Computed values

| compound | case | method | remark | result |
|---|---|---|---|---|
| gas-phase proton-transfer reaction SiCl₄ + CH₃OH → SiCl₃OCH₃ + HCl | - | r2SCAN-D4//ωB97X-D3(BJ) | - | 298 K reaction enthalpy -29.9 kJ mol⁻¹ |
| SF6 adsorbed on bare Ti(0001) | coverage 0.84 per nm², intact | r2SCAN+rVV10 | the slab's magnetism is unchecked; the slab's magnetism is probably much exaggerated; at best metastable, as a reacted form is lower in r2SCAN+rVV10 | minimum non-bonding separation of adsorbate F from surface Ti 3.32 Å; largest change in sulfur-fluorine bond length on adsorption 0.010 Å |
| bare Rh(111) | reaction Si2H6 → SiH3* + SiH3* (dissociative adsorption), 0.99 nm² cell | r2SCAN+rVV10 | other bonds change too; r2SCAN+rVV10's magnetism here may be an artefact | zero-point energy correction to the reaction energy from the separated reactants to the product -0.18 eV |
| aqueous cleavage of the Si-O bond of SiF2-O in the ring SiF2O(SiH2O)3 (a cluster model of SiO2) by F⁻ | 3 further explicit waters, etchant at 1 mol/L, associative path | PBE0-D3(BJ)/SMD//B3LYP-D4 | this method missed its lab check; the change with temperature is unreliable | log10 k (Eyring, per bond, k in s⁻¹, 80 °C, 1 M etchant) 4.5 |
| gaseous BMe2(PH3) | name: dimethyl(phosphine)boron | CCSD(T)//ωB97X-D3(BJ) | not checked against measurements | ionization energy without geometry relaxation 6.00 eV; adiabatic ionization energy 5.53 eV; adiabatic electron affinity (AEA) 0.45 eV; negative-ion vertical detachment energy 2.34 eV |
| H-transfer step from adsorbed CH₃C(CH)NC(CH₃)NC(CH₂)CH₂ to the Cu(111) surface, CH₃C(CH)NC(CH₃)NC(CH₂)CH₂* → CH₃C(C)NC(CH₃)NC(CH₂)CH₂* + H* | - | harmonic transition-state theory on optB88-vdW//rev-vdW-DF2 | the same calculation in rev-vdW-DF2 missed its lab check on barriers | base-10 logarithm of the forward reaction rate constant in s⁻¹ at 200 °C -4.4; base-10 logarithm of the forward reaction rate constant in s⁻¹ at 300 °C -1.4; base-10 logarithm of the forward reaction rate constant in s⁻¹ at 400 °C 0.8; log10 of the site-normalized backward rate constant in s⁻¹ at unit coverages, 300 °C 7.1 |
| atomic O on bare m-HfO₂ (001) | coverage 0.95 per nm² | HSE06-D3//r2SCAN+rVV10 | not checked against measurements; the surface is metastable, as it has a lower form | adsorption energy, defined as E(adsorbate/surface) − E(surface) − E(free adsorbate) -2.82 eV; energy of adsorption from half an isolated O₂ molecule -0.10 eV |
| substitutional Y_Hf defect at the (010) 180° domain wall of Pca2_1 Hf₀.₅Zr₀.₅O₂ | with the tetragonal pattern kept and the polar layers in register, cations ordered in planes that alternate along c, charge -1, defect at (0, 0, 0) of the non-polar parent's cell, one defect per 53 Å² of wall | r2SCAN on r2SCAN+rVV10 geometries | not checked against measurements; uncorrected for its images' field, which can attract the wall | absolute domain-to-domain energy difference of the defect 0.000 eV |